Calculated properties

ZnV2O4 (space group #141), +1.2% uniaxial strain along [110] by PBE → net magnetization 0.00 μ_B/atom
CoNi2Mn (space group #10) by PBEsol → net magnetization 1.30 μ_B/atom
Fe2CoPd (space group Pmmm) by PBEsol → net magnetization 1.84 μ_B/atom
ordered Ba0.5Ca0.5MnBi2 (space group #99) by PBEsol (remark: not the ground state) → net magnetization 0.96 μ_B/atom
Ca2MnGaO5 (space group Cc) by r2SCAN → net magnetization 0.44 μ_B/atom
VSnS3Se (space group #156) by PBE+D3(BJ) → net magnetization 0.17 μ_B/atom
RbFeBr4 (space group P4/mmm) by LDA+U → net magnetization 0.00 μ_B/atom
EuAgBi (space group #194) by PBE → net magnetization 2.34 μ_B/atom
Mn3SnP (space group #166) by LDA → net magnetization 0.00 μ_B/atom
CoRh (space group #123) by PBEsol → net magnetization 0.92 μ_B/atom
BaCr2P2O10 (space group #70) by PBE+U → net magnetization 0.27 μ_B/atom
MnZnSe2 (space group #164) by PBE → net magnetization 1.24 μ_B/atom